CsCl-type cerium monotelluride (110), film 10.6 angstroms in thickness | LDA | surface formation energy 0.8 J m-2
monoclinic Al4P3As (010) [Cm, No. 8], film 5.9 angstroms in thickness | PBEsol | electron affinity χ 5.2 eV
Pt2Ni, thin (0001)-oriented layer, approx. thickness: 13 Å, orientation: {111} (parent cubic basis), substitution: Pd for outermost Pt | PBEsol | electron work function 5.1 eV
monoclinic hafnium zirconate [P21/m, No. 11] | PBE | calculated band gap 4.3 eV
NbSnPtS6, atomically thin sheet | optB88-vdW (remark: doubtful) | electron work function 5.4 eV
monoclinic CSi5 [C2/m, No. 12] | PET-OMat-S (machine-learned potential) | V/N 17 Å³ per atom
InGaSe2 [R3m], sheet, 3 layers | PBE+D3 (remark: doubtful) | ionization potential 5.1 eV
S phase (MgCuAl2), (001) facet, film 10.6 angstroms in thickness | rev-vdW-DF2 (remark: doubtful: it includes the strain energy of another functional's geometry) | surface formation energy 1.5 J m-2